LDA (VWN) run on InCu₃O₂ in R3̄m, P = 10 GPa finished: average DOS within approximately ±0.2 eV of the Fermi level = 0.133 states/eV per atom
DFT (r2SCAN) run on MgCd₂SnO₄ in P3m1 finished: average DOS within approximately ±0.2 eV of the Fermi level = 0.064 states/eV per atom
DFT (PBE) run on Ti4H5 in P-42m, +3% biaxial strain in the (001) plane finished: average DOS within approximately ±0.2 eV of the Fermi level = 0.620 states/eV per atom, energy difference ΔE with respect to the unstrained lattice = 6.363 meV/atom, mean in-plane stress σ∥ (positive = tensile) = 3.537 GPa
DFT-LDA run on Ti4ZnSnN2 in P-6m2 finished: average DOS within approximately ±0.2 eV of the Fermi level = 0.559 states/eV per atom
SCAN run on CoAuCu₂Sn₄ in P3m1 finished: average DOS within approximately ±0.2 eV of the Fermi level = 0.369 states/eV per atom
DFT (PBE) run on CrVO₃ in R3̄ finished: average DOS within approximately ±0.2 eV of the Fermi level = 0.527 states/eV per atom, DOS spin polarization near EF = -99.86 %, maximum spin magnetic moment on a single atom = 2.533 μ_B
DFT (PBEsol) run on RuCo2Al in Fm-3m finished: average DOS within approximately ±0.2 eV of the Fermi level = 0.781 states/eV per atom, avg. Fermi velocity vF = 2.910 10⁵ m/s, DOS spin polarization near EF = -23.27 %, isotropic shear modulus μ (Hill approximation) = 85.46 GPa, VRH-averaged elastic modulus E = 226.6 GPa, C11 = 269.9 GPa
DFT (PBE) run on Fe₂PtNi₂ in R3̄m finished: average DOS within approximately ±0.2 eV of the Fermi level = 0.831 states/eV per atom, DOS spin polarization near EF = -58.16 %, maximum spin magnetic moment on a single atom = 2.706 μ_B
revPBE run on NiCu in P6̄m2, same cell size and shape as NiPt (remark: doubtful) finished: average DOS within approximately ±0.2 eV of the Fermi level = 1.101 states/eV per atom, DOS spin polarization near EF = -47.66 %
DFT (PBEsol) run on Hf₂Ti₂VN₅ in I4/mmm, -1% (001) biaxial strain finished: average DOS within approximately ±0.2 eV of the Fermi level = 0.465 states/eV per atom, energy difference ΔE with respect to the unstrained lattice = 4.687 meV/atom, mean in-plane stress σ∥ (positive = tensile) = -7.486 GPa
DFT (PBEsol) run on ZrCrN₂ in P4/mmm finished: average DOS within approximately ±0.2 eV of the Fermi level = 0.374 states/eV per atom, avg. Fermi velocity vF = 5.443 10⁵ m/s, DOS spin polarization near EF = 30.05 %, maximum spin magnetic moment on a single atom = 2.510 μ_B
rev-vdW-DF2 run on BiSbS₃ in Immm, P = 2 GPa (remark: doubtful) finished: average DOS within approximately ±0.2 eV of the Fermi level = 0.351 states/eV per atom